Computed values

| compound | system | functional | remark | additional s electron count in the atom's sphere compared with its defect-free value |
|---|---|---|---|---|
| underdense amorphous InGaZnO4 of density 5.53 g/cm³ | Ga atom (with a share of the trapped electrons; neighbours O at 1.85, 1.86 and 1.88 Å; nearest metal In at 2.69 Å; 1.16 Å from the defect) at an O vacancy (charge 0; the missing O was bonded to 2 In and 1 Ga; nearest metals Ga at 1.2 Å, In at 1.8 Å, In at 2.6 Å, Ga at 3.3 Å and Zn at 3.6 Å) | r2SCAN meta-GGA | a learned potential made the glass | 0.06 |